Computed values

r2SCAN run on Gd2Si2O7 (C2/m) finished: K_0 = 141 GPa
r2SCAN run on MoHS (R3m) finished: K_0 = 45 GPa
r2SCAN run on TiW₆Re₃ (R-3m) finished: K_0 = 319 GPa
r2SCAN+U run on Li₂Mn₅O₁₀ (P-1) finished: K_0 = 114 GPa
r2SCAN run on CsMgAlF₆ (Imma) finished: K_0 = 68 GPa
r2SCAN run on MgTeO4 (Cmmm) finished: K_0 = 145 GPa
r2SCAN run on AuO (Pbcn) finished: K_0 = 102 GPa
r2SCAN run on HfPdAu (I4mm) finished: K_0 = 177 GPa
r2SCAN run on SrLaTi₂O₅N (Pc) finished: K_0 = 178 GPa
r2SCAN+rVV10 run on LiSrP (P63/mmc) finished: K_0 = 49 GPa
r2SCAN+rVV10 run on Ni₅SbTe₂ (I4/mmm) finished: K_0 = 50 GPa
r2SCAN run on GePS (Pnna) finished: K_0 = 22 GPa